{"formula": "tetragonal tungstia", "sg": "P4/ncc, #130", "case": "+1.5% strain applied along the [001] axis", "xc": "WC", "remark": "doubtful", "orientationally averaged effective hole mass (harmonic average) [mₑ]": 1.754}
{"formula": "Fe4MnV5", "sg": "P4/mmm, #123", "xc": "rVV10", "C33 [GPa]": 295.0, "C44 [GPa]": 80.95, "largest on-site spin moment [μB]": 1.058, "MAE (positive for easy axis) [meV atom⁻¹]": 0.001, "K_MCA (> 0 for an easy axis) [MJ/m³]": 0.015, "orbital moment m_orb of the most strongly magnetic element [μB]": 0.018}
{"formula": "aluminium tetraoxycarbide", "sg": "Cmc21, #36", "case": "+0.5% strain applied along the [100] axis", "xc": "v2-sregTM", "median of the energy distribution of optical transitions [eV]": 9.092}
{"formula": "MoNbTe4", "sg": "Amm2, #38", "xc": "r²SCAN+rVV10", "volume [A^3/atom]": 26.5}
{"formula": "Au5La", "sg": "P6/mmm, #191", "case": "using the PuAu5 cell parameters", "xc": "GGA-PBEsol", "mean NN distance [Å]": 2.835, "mean bond length between the La site and its 18 nearest neighbours [Å]": 3.449}
{"formula": "Au3Sb2", "sg": "Ibam, #72", "xc": "GGA-PBEsol", "volume [A^3/atom]": 22.0}
{"formula": "Ge2LaMo2O16Y3", "sg": "C2, #5", "case": "under biaxial strain of -1.5% in the (010) plane", "xc": "GGA-PBEsol", "ΔE vs. the undeformed cell [meV atom⁻¹]": 5.268, "⟨σ_∥⟩ (tension positive) [GPa]": -4.685}
{"formula": "HfS3SeV", "sg": "Pm, #6", "xc": "r²SCAN+rVV10", "density of states within about 0.2 eV of the Fermi energy [states/eV per atom]": 0.302, "spin polarization near the Fermi level [%]": 76.35, "isotropic shear modulus μ (Hill approximation) [GPa]": 24.44, "Young's modulus (Voigt–Reuss–Hill average) [GPa]": 60.19, "largest on-site spin moment [μB]": 1.268, "Poisson's ratio ν_H in the Hill approximation": 0.231}